First-principles data

formula & symmetry & case & theory & remark & calculated band gap [eV] & expt. \\
\hline
Ag$_{4}$NiPtSe$_{4}$ & Cm & fixed Na$_{4}$NiPtSe$_{4}$ cell & PBEsol & doubtful: a control may not isolate what it is meant to, or may not be quite as described & 0.00 & - \\
beta1-Cu$_{3}$Al & - & [111] axis strained by +1%, remaining dimensions unchanged & MS1 & - & 0.00 & - \\
Y$_{8}$Te$_{3}$ & R$\bar{3}$m & under 8 GPa & mBEEF & - & 0.00 & - \\
27H-carborundum & - & [11$\bar{2}$0] axis strained by +1%, remaining dimensions unchanged & r2SCAN+D4 & - & 2.24 & unstrained SiC (6H, P63mc): band gap = 2.86 eV (300 K) \\
TiW$_{7}$ & P4/mmm & - & LAK & - & 0.00 & - \\
MgPb$_{3}$Sn$_{2}$S$_{6}$ & P3m1 & -0.5% equibiaxial strain in (0001) & HSE06 & - & 0.23 & - \\
ZrVN$_{2}$ & P3m1 & - & LDA & - & 0.00 & - \\
Li$_{2}$Cu$_{2}$CrTe$_{4}$ & C2/m & - & HSE06 & - & 0.00 & - \\
GeSnPAs & I212121 & - & TASK & - & 0.00 & - \\
BaPbTi2O6 & Pmm2 & - & PBEsol & - & 1.98 & - \\
MoPt$_{5}$Cu$_{4}$ & P4/mmm & +2% biaxial (001) strain at constant perpendicular cell length & PBEsol & - & 0.00 & - \\
Au$_{2}$WS$_{4}$ & I$\bar{4}$2m & - & HSE06 & - & 1.20 & - \\